Simulation summary

Calculations on an In atom (bonded to 7 O at 2.14 to 2.43 Å) in a-InGaZnO₄ cooled at a rate of 3 × 10¹² K/s (defect-free, quenched sample 2) with DFT-r2SCAN (remark: such values missed their lab check, which had only other elements; a learned potential made the glass; the sign means little, as η is near 1) yield a quadrupole coupling C_Q of ¹¹⁵In of -147 MHz and a field-gradient asymmetry η of 0.94.
With DFT-r2SCAN, we obtain for an In atom (bonded to 4 O at 2.03 to 2.18 Å) in amorphous In-Zn oxide (In:Zn = 2:1) (defect-free, quenched sample 1) (remark: such values missed their lab check, which had only other elements; a learned potential made the glass) a quadrupole coupling C_Q of ¹¹⁵In of -286 MHz and a field-gradient asymmetry η of 0.76.
Calculations on an In atom (bonded to 6 O at 2.13 to 2.24 Å) in amorphous ternary oxide containing indium and gallium in a mole ratio of 1 to 1 (defect-free, quenched sample 1) with r2SCAN with semicore states (remark: such values missed their lab check, which had only other elements; a learned potential made the glass) yield a quadrupole coupling C_Q of ¹¹⁵In of -67 MHz.
With r2SCAN with semicore states, we obtain for an In atom (bonded to 6 O at 2.08 to 2.36 Å) in a-In–Ga–Zn–O with cation ratio In:Ga:Zn = 2:1:1 (defect-free, quenched sample 1) (remark: such values missed their lab check, which had only other elements; a learned potential made the glass) a quadrupole coupling C_Q of ¹¹⁵In of 298 MHz.
With HSE06 on r2SCAN geometries, we obtain for an In atom (bonded to 5 O at 2.03 to 2.31 Å) in a-In–Ga–Zn–O with cation ratio In:Ga:Zn = 3:1:1 (defect-free, quenched sample 1) (remark: such values missed their lab check, which had only other elements; a learned potential made the glass) a quadrupole coupling C_Q of ¹¹⁵In of -249 MHz.
Calculations on an In atom (bonded to 6 O; 3.53 Å from the defect) at an O vacancy holding one H (charge -1; as H on metal; the missing O was bonded to 3 In and 1 Zn; nearest metals Zn at 1.7 Å, In at 2.1 Å, In at 2.4 Å, In at 2.5 Å and In at 3.5 Å) in a-In–Ga–Zn–O with cation ratio In:Ga:Zn = 3:1:2 with LAK on r2SCAN geometries (remark: such values missed their lab check, which had only other elements; a learned potential made the glass; it may ionize in a larger cell; metals trap two of the electrons, and in HSE06 such forms are almost never as stable as charge +1) yield a quadrupole coupling C_Q of ¹¹⁵In of 92 MHz.
Calculations on an In atom (bonded to 5 O and 1 H; to 5 O without the defect; 2.44 Å from the defect) at interstitial H (charge -1; as H on metal; nearest metals Zn at 1.7 Å, In at 1.8 Å, In at 2.4 Å, In at 3.1 Å and Zn at 3.6 Å) in a-In–Ga–Zn–O with cation ratio In:Ga:Zn = 2:1:2 with DFT-r2SCAN (remark: such values missed their lab check, which had only other elements; a learned potential made the glass; usually not the lowest form at this charge) yield a quadrupole coupling C_Q of ¹¹⁵In of -144 MHz and a field-gradient asymmetry η of 0.84.
Calculations on an In atom (neighbours O at 2.17, 2.19, 2.23, 2.25 and 2.35 Å; H at 1.82 Å; nearest metal Zn at 3.08 Å; 1.82 Å from the defect) at an O vacancy holding two H (charge 0; as two H on metals; the missing O was bonded to 2 In and 1 Zn; nearest metals In at 2.1 Å, In at 2.1 Å, Zn at 2.2 Å, In at 3.2 Å and Zn at 3.2 Å) in amorphous In-Ga-Zn oxide (In:Ga:Zn = 5:1:3) with HSE06 on r2SCAN geometries (remark: such values missed their lab check, which had only other elements; a learned potential made the glass) yield a quadrupole coupling C_Q of ¹¹⁵In of -267 MHz and a field-gradient asymmetry η of 0.73.
With HSE06 on r2SCAN geometries, we obtain for an In atom (bonded to 4 O; to 6 O without the defect; 2.49 Å from the defect) at an O vacancy (charge +2; the missing O was bonded to 4 In; nearest metals In at 2.4 Å, In at 2.4 Å, In at 2.5 Å, In at 2.7 Å and Zn at 3.0 Å) in amorphous In-Zn oxide (In:Zn = 1:2) (remark: such values missed their lab check, which had only other elements; a learned potential made the glass; the structure isn't a minimum in HSE06) a quadrupole coupling C_Q of ¹¹⁵In of -198 MHz.
With LAK on r2SCAN geometries, we obtain for an In atom (bonded to 5 O; 3.67 Å from the defect) at interstitial H (charge -1; as H on metal; nearest metals In at 1.8 Å, In at 2.0 Å, In at 2.8 Å, In at 3.2 Å and In at 3.3 Å) in glassy In₂O₃ (remark: such values missed their lab check, which had only other elements; a learned potential made the glass; usually not the lowest form at this charge) a quadrupole coupling C_Q of ¹¹⁵In of 123 MHz.
With LAK on r2SCAN geometries, we obtain for an In atom (bonded to 6 O at 2.10 to 2.29 Å) in a-In–Ga–Zn–O with cation ratio In:Ga:Zn = 4:2:3 (defect-free, quenched sample 1) (remark: such values missed their lab check, which had only other elements; a learned potential made the glass) a quadrupole coupling C_Q of ¹¹⁵In of -104 MHz.
Calculations on an In atom (bonded to 5 O; to 6 O without the defect; 3.75 Å from the defect) at interstitial H (charge -1; as H on metal; nearest metals In at 1.8 Å, In at 1.9 Å, Zn at 3.1 Å, In at 3.3 Å and Ga at 3.3 Å) in a-In–Ga–Zn–O with cation ratio In:Ga:Zn = 4:1:1 with HSE06 on r2SCAN geometries (remark: such values missed their lab check, which had only other elements; a learned potential made the glass; usually not the lowest form at this charge; the sign means little, as η is near 1) yield a quadrupole coupling C_Q of ¹¹⁵In of 205 MHz.